Ge3S4Sr [Pm, #6] by r2SCAN meta-GGA → C44 31.8 GPa, C55 20.5 GPa, C66 41.3 GPa, C15 6.2 GPa, C25 -2.5 GPa, C35 3.1 GPa
Zr4FeAu intermetallic [P4/mcc, #124] by r2SCAN meta-GGA → C11 149 GPa, C12 124 GPa, C13 75.9 GPa, C33 149 GPa, C44 35.1 GPa, C66 30.9 GPa
ZrOsP [Pnma] by r2SCAN meta-GGA → C11 379 GPa, C12 171 GPa, C13 157 GPa, C22 364 GPa, C23 174 GPa, C33 428 GPa
YAlSn intermetallic [Cmcm, #63] by r2SCAN meta-GGA → C11 134 GPa, C12 60.7 GPa, C13 32.2 GPa, C22 107 GPa, C23 25.4 GPa, C33 176 GPa